HISS predicts that PdCs2Sb2 (010) (Cmcm, No. 63) (d_slab = 15.1 Å) (remark: doubtful: the k-points may have missed a band edge, or a crossing of bands) has an electron affinity of 1.25 eV.
vdW-DF2 predicts that the (010) surface of SnGe5 (P21/m) (6.2 Å film, hydrogen-capped) has an electron affinity of 4.06 eV.
optB88-vdW gives a 2D form of ordered MoSe1.5Te0.5 (C2/m, No. 12) (2L) an electron affinity of 3.86 eV.
hybrid DFT (HSE06) predicts that the (110) surface of CsMoO3 (P21/m) (8.0 Å film) has an electron affinity of 1.83 eV.
DFT (r2SCAN) gives the (100) surface of CdHg2STe2 (Cmc21) (13.3 Å film) an electron affinity of 4.41 eV.
vdW-DF2 predicts that AlInCu2Se4 (100) (I-42m, No. 121) (d_slab = 14.2 Å) has an electron affinity of 4.51 eV.
DFT-PBEsol gives HgBeS2 (100) (Pmn21, No. 31) (d_slab = 5.5 Å) an electron affinity of 4.12 eV.
hybrid DFT (HSE06) gives Cd2OSe (100) (Cmc21, No. 36) (d_slab = 9.3 Å) an electron affinity of 4.45 eV.
r2SCAN+rVV10 predicts that a 2D form of WMgO4 (C2/c, No. 15) (2L) has an electron affinity of 4.30 eV.
HSE06+D3 gives a sheet of Si2Te2I (P-1) (2 layers) an electron affinity of 3.23 eV.
vdW-DF-cx predicts that a slab model of the (100) surface of NiBaO2 (thickness ~14 Å, S replacing the outermost O atoms) (remark: doubtful) has an electron affinity of 3.53 eV.
SCAN gives the (010) surface of PbSn2Te3 (Immm) (12.7 Å film) an electron affinity of 3.58 eV.